[r2SCAN+D3(BJ)] ZnCdMg2Se4 (space group Pm, no. 6), +2% axial strain in the [100] direction: average volume per atom = 26 Å^3/atom
[PBE+D3(BJ)] TaVSe4 (space group P-6m2, no. 187), ↑↓↑↓ spin stacking of (0001) planes: average volume per atom = 20 Å^3/atom